First-principles data

* AgPS [Pnma], (100) surface, ending in S over Ag, from the bulk band edges: hybrid DFT (HSE06) conduction band minimum below the vacuum level 4.07 eV
* kermesite (Sb2OS2) [P-1], (10-1) surface, ending in S over S and 2 Sb, from the bulk band edges: r2SCAN+rVV10 conduction band minimum below the vacuum level 3.89 eV
* (001) Ti₂Si₂O₇ surface [No. 12], outermost layer Si, subsurface O, from the bulk band edges: hybrid DFT (HSE06) conduction band minimum below the vacuum level 2.57 eV
* (10-10) zinc monoxide surface [No. 186], outermost layer half a layer of ZnO, subsurface ZnO, from the bulk band edges: DFT (r2SCAN) conduction band minimum below the vacuum level 4.74 eV; vs experiment: ZnO (wurtzite, P63mc): electron affinity = 4.57 eV (298 K)
* (110) AgGaTeS surface [No. 24], outermost layer AgGaTe₂, subsurface S, from the bulk band edges: hybrid DFT (HSE06) conduction band minimum below the vacuum level 4.24 eV
* La5Gd3O12 [P1], (01-1) surface, ending in O over La2GdO3, from the bulk band edges: hybrid DFT (HSE06) conduction band minimum below the vacuum level 0.28 eV
* (111) zinc molybdenum oxide surface [No. 13], outermost layer O, subsurface O, from the bulk band edges: hybrid DFT (HSE06) conduction band minimum below the vacuum level 5.07 eV
* (001) C₆H₈CdN₁₀O₄ surface [No. 15], outermost layer H, subsurface H, C, half a layer of N, O, CNH, C, 2 N and H, from the bulk band edges: hybrid DFT (HSE06) conduction band minimum below the vacuum level 0.63 eV
* (001) alpha-cobalt(II) metavanadate surface [No. 12], outermost layer O, subsurface V, from the bulk band edges: hybrid DFT (HSE06) conduction band minimum below the vacuum level 3.99 eV
* (11-1) nickel(II) metaphosphate surface [No. 15], outermost layer O, subsurface Ni (out of NiO), O, PO, O, O, O, PO, P (out of PO) and O, from the bulk band edges: r2SCAN+U conduction band minimum below the vacuum level 4.39 eV
* yttrium tungsten nitride YWN₃ [No. 40], (100)-oriented surface, outermost layer YWN₃, subsurface YWN₃, from the bulk band edges: hybrid DFT (HSE06) conduction band minimum below the vacuum level 2.73 eV
* (011) wolframite-type magnesium wolframate surface [No. 13], outermost layer O, subsurface Mg, from the bulk band edges: DFT (r2SCAN) conduction band minimum below the vacuum level 2.83 eV
* gallium aluminum selenide GaAlSe₃ [No. 9], (010)-oriented surface, outermost layer AlSe₂, subsurface Ga₂Se₂, from the bulk band edges: hybrid DFT (HSE06) conduction band minimum below the vacuum level 3.52 eV
* (100) Ca₄GeN₄ surface [No. 14], outermost layer Ca, subsurface N, from the bulk band edges: DFT (r2SCAN) conduction band minimum below the vacuum level 1.12 eV
* (001) BaAg₂SiSe₄ surface [No. 121], outermost layer half a layer of Ag, subsurface 2 Se, from the bulk band edges: r2SCAN+rVV10 conduction band minimum below the vacuum level 4.04 eV
* (111) FeSi-type osmium monosilicide surface [No. 198], outermost layer half a layer of Os, subsurface Si, from the bulk band edges: hybrid DFT (HSE06) conduction band minimum below the vacuum level 4.18 eV
* Pb3SI3Br [P21/m], (001) surface, ending in I over Br, from the bulk band edges: hybrid DFT (HSE06) conduction band minimum below the vacuum level 3.64 eV
* (001) monoclinic double perovskite strontium cobalt tungstate surface, outermost layer O, subsurface 2 Sr, from the bulk band edges: hybrid DFT (HSE06) conduction band minimum below the vacuum level 0.91 eV
* barium platinum oxide Ba₂PtO₃ [No. 71], (110)-oriented surface, outermost layer half a layer of O, subsurface Ba₂PtO₂, from the bulk band edges: hybrid DFT (HSE06) conduction band minimum below the vacuum level 2.39 eV
* (10-1) Er(OH)₂Cl surface [No. 11], outermost layer O, subsurface H, from the bulk band edges: r2SCAN+rVV10 (remark: 4f levels left out) conduction band minimum below the vacuum level 1.47 eV
* magnesium niobium sulfide MgNb₂S₄ [No. 58], (100)-oriented surface, outermost layer half a layer of MgNb₂, subsurface 2 S, 2 S, MgNb₂ and 2 S, from the bulk band edges: hybrid DFT (HSE06) conduction band minimum below the vacuum level 3.14 eV
* (001) lutetium oxide bromide surface [No. 129], outermost layer Br, subsurface Lu, from the bulk band edges: hybrid DFT (HSE06) conduction band minimum below the vacuum level 2.37 eV
* Sr6Rh5O15 [R32], (21-31) surface, ending in Sr over SrO, half a plane of O, O, Rh, O (out of SrO), O, RhO (out of RhO2) and SrO, from the bulk band edges: hybrid DFT (HSE06) conduction band minimum below the vacuum level 2.56 eV
* CuInGa4Se8 [P-42m], (103) surface, ending in Se over Se and Ga, from the bulk band edges: r2SCAN+rVV10 conduction band minimum below the vacuum level 4.82 eV